Calculated properties

CaSO4 (space group P-6)
functional: r2SCAN meta-GGA
electronic contribution to the dielectric constant from r2SCAN: 3.13
measured: CaSO4 (anhydrite, Cmcm): electronic permittivity = 2.5 (polycrystal, optical frequencies)

ilmenite-type CaO3Pb
functional: r2SCAN meta-GGA
electronic contribution to the dielectric constant from r2SCAN: 4.45

scheelite-type YAsO4 (space group I41/a)
functional: r2SCAN meta-GGA
electronic contribution to the dielectric constant from r2SCAN: 3.69

BiGaO3 (space group R3c)
functional: r2SCAN meta-GGA
electronic contribution to the dielectric constant from r2SCAN: 5.51

O2Ti (space group C2/c)
functional: r2SCAN meta-GGA
electronic contribution to the dielectric constant from r2SCAN: 3.81
measured: O2Ti (rutile, P42/mnm): electronic permittivity = 7 (single crystal, direction not clearly stated)

alpha-BaCu2S2
functional: r2SCAN meta-GGA
electronic contribution to the dielectric constant from r2SCAN: 8.00

MgSe (space group P-43m)
functional: r2SCAN meta-GGA
electronic contribution to the dielectric constant from r2SCAN: 3.79
measured: MgSe (rock salt, Fm-3m): electronic permittivity = 5.9

double perovskite Ca2O6SbSc
functional: r2SCAN meta-GGA
electronic contribution to the dielectric constant from r2SCAN: 3.89